Computed values

Within SevenNet-l3i5 (machine-learned potential), perovskite MgGeO3 (-0.5% isotropic strain within the (001) plane) is found to have a strain energy per atom of 0.566 meV atom⁻¹ and a mean in-plane stress (negative in compression) of -1.914 GPa.
Mo2SeTe3 (P3m1) (-1.5% biaxial strain in the (0001) plane) was studied in PET-OMAD-S+D3(BJ) (machine-learned potential), where its strain energy per atom equals 5.770 meV atom⁻¹ and its mean in-plane stress (negative in compression) equals -2.868 GPa.
Within CHGNet 0.3.0 (machine-learned potential), Cs2LiLaCl6 (P4/mmm) (P4/mmm order with 67% unlike pairs) is found to have a ΔE vs. Fm-3m order of 59.68 meV atom⁻¹.
Within PBEsol+D3, InGa2Al3P6 (Cm, monoclinic) is found to have a calculated minimum direct band gap of 1.613 eV.
Within PET-OMat-S (machine-learned potential), Zr2W2C3 (R3m) is found to have a volume per atom of 13 A^3/atom.
Mg2Cd3Hg3Te8 (P222, orthorhombic) was studied in r²SCAN, where its electron band mass equals 0.08 m_e.
Within PET-OMat-S (machine-learned potential), TiMo3N2 (Imm2, orthorhombic) is found to have a formation energy per atom of -0.6 eV/atom.
A sheet of Mn2VSbTe5 was studied in GGA-PBE, where its mean density of states in a window of roughly ±0.2 eV centred on E_F equals 0.630 states/eV per atom, its spin polarization P close to the Fermi level equals 56.51 % and its largest on-site spin moment equals 3.970 μB.
Within HSE06@PBE, Ge4S2SeTe (Pm, monoclinic) is found to have a calculated energy band gap of 1.0 eV.
Ta3NbWMo3 (Cmm2) (+1% biaxial strain in the (001) plane) was studied in PET-OMAD-S (machine-learned potential), where its strain energy per atom equals 2.400 meV atom⁻¹ and its mean in-plane stress (negative in compression) equals 2.376 GPa.
Within GGA-PBEsol, Sc2InGaAl2N6 (C2) is found to have an electron band mass of 0.70 m_e.
Within LDA, Nb2CuAl (Pmmm, orthorhombic) (remark: doubtful: it includes the strain energy of another functional's geometry) is found to have a formation energy per atom of -0.1 eV/atom.
LiCu2P2 (I4/mmm, tetragonal) was studied in GGA-PBEsol, where its mean density of states in a window of roughly ±0.2 eV centred on E_F equals 0.198 states/eV per atom.
Experimentally, unstrained HfS2 (P-3m1) has a static permittivity of 23.1 (in the basal plane, infrared reflectivity). Within PBE+D3(BJ), 1T-HfS2 (P-3m1, trigonal) (under +2.25% shear between [1-100] and [0001]) is found to have a total (electronic + ionic) dielectric constant of 30.
Ta2WSi6 (C222, orthorhombic) was studied in GGA-PBEsol, where its calculated energy band gap equals 0.0 eV.
Sr2TiRuO6 (P4/mmm, tetragonal) (+2.4% isotropic strain within the (100) plane) was studied in r²SCAN, where its volume per atom equals 13 A^3/atom.
Within GGA-PBE, WReO6 (P4/mmm, tetragonal) (+0.75% isotropic strain within the (001) plane) is found to have a mean density of states in a window of roughly ±0.2 eV centred on E_F of 0.174 states/eV per atom, a strain energy per atom of 2.909 meV atom⁻¹ and a mean in-plane stress (negative in compression) of 4.663 GPa.
Within rev-vdW-DF2, Sn2Ge2Se3Te (Pm, monoclinic) (uniaxial [010] strain of +1.6%, laterally clamped) is found to have a direction-averaged hole mass m_h (harmonic mean) of 0.260 m_e, a strain energy per atom of 1.272 meV atom⁻¹ and a uniaxial stress (tension positive) of 1.060 GPa.
Within GGA-PBE, MgZnF4 (Cmmm) (remark: without LO-TO splitting) is found to have an ω_max(Γ) of 491 cm-1.
LiNbO3-type ZnSnO3 (R3c, rhombohedral) was studied in MACE-MPA-0 (machine-learned potential), where its ΔE relative to Cm equals -141.8 meV atom⁻¹.
Within rSCAN, PtVSi (P63/mmc, hexagonal) (+1.5% (0001) biaxial strain, out-of-plane dimension fixed) is found to have a mean density of states in a window of roughly ±0.2 eV centred on E_F of 0.541 states/eV per atom, a spin polarization P close to the Fermi level of 39.03 % and a largest on-site spin moment of 2.114 μB.
Within rev-vdW-DF2, NbSnS4 (P-6m2) is found to have a mass density of 4.556 g/cm^3, an average nearest-neighbor distance ⟨d_NN⟩ of 2.549 Å, a cell parameter a of 3.462 Å, a length of lattice vector c of 11.94 Å and a mean bond length between the Sn site and its 6 nearest neighbours of 2.588 Å.
Within GGA-PBEsol, beta-Sn3N4 (remark: without LO-TO splitting) is found to have an ω_max(Γ) of 763 cm-1.
SrSn2As2 (R-3m, rhombohedral) was studied in GGA-PBEsol, where its lowest zone-center optical phonon frequency (negative if imaginary) equals 64.37 cm-1.